Calculated properties

| formula | symmetry | case | method | remark | formation energy [eV] |
|---|---|---|---|---|---|
| La<sub>9</sub>In<sub>3</sub>C<sub>2</sub> | P-3m1, trigonal | point defect In<sub>La</sub><sup>×</sup> (14-fold site), 28-atom simulation cell, with respect to the elemental phases | r2SCAN+SOC | doubtful: it includes the strain energy of another functional's geometry | 0.9 |
| BaGeP2 | I-42d | neutral P vacancy, 32-atom cell, from the pure elements | r²SCAN | - | 1.4 |
| VMnIrNi | Pmmm | neutral Ni vacancy, 32-atom cell, from the pure elements | r2SCAN+rVV10 | doubtful | 2.4 |
| NiCu<sub>2</sub>Al<sub>4</sub> | I4/mmm, tetragonal | point defect Al<sub>Ni</sub><sup>×</sup>, 28-atom simulation cell, with respect to the elemental phases | OFR2 | doubtful: it includes the strain energy of another functional's geometry | 2.3 |
| La<sub>2</sub>TiIr<sub>3</sub>Si<sub>4</sub> | P-4m2, tetragonal | point defect V<sub>Ir</sub><sup>×</sup> (5-fold site), 30-atom simulation cell, with respect to the elemental phases | PBEsol | - | 2.4 |
| Pd<sub>9</sub>AuIn<sub>2</sub> | P4/mmm, tetragonal | point defect V<sub>In</sub><sup>×</sup>, 24-atom simulation cell, with respect to the elemental phases | r²SCAN | - | 3.3 |
| W<sub>2</sub>GeSi<sub>3</sub> | P2<sub>1</sub>/m, monoclinic | point defect V<sub>Ge</sub><sup>×</sup>, 24-atom simulation cell, with respect to the elemental phases | PBEsol | - | 2.2 |
| LaSc3Al8 | P3m1 | neutral Al vacancy (next to 6 Al, 2 La and 4 Sc), 36-atom cell, from the pure elements | LDA | doubtful: it includes the strain energy of another functional's geometry | 2.0 |
| In2Al | Fddd | neutral In vacancy (13-fold site), 36-atom cell, In-rich | r²SCAN | - | 0.4 |
| Fe<sub>6</sub>Al<sub>2</sub>B | P-62m, hexagonal | point defect B<sub>Al</sub><sup>×</sup>, 27-atom simulation cell, with respect to the elemental phases | MACE-MPA-0 (machine-learned potential) | - | 0.6 |
| CrPd<sub>14</sub>Te | P4/mmm, tetragonal | point defect V<sub>Pd</sub><sup>×</sup> (site 2 of 5), 32-atom simulation cell, with respect to the elemental phases | rMS-RPBEl | doubtful: it includes the strain energy of another functional's geometry | 1.3 |
| Ta<sub>15</sub>Ru | Pm-3m, cubic | point defect V<sub>Ta</sub><sup>×</sup> (site 2 of 4), 32-site supercell, μ_Ru at the Ru-rich limit | TM | doubtful: it includes the strain energy of another functional's geometry | 2.7 |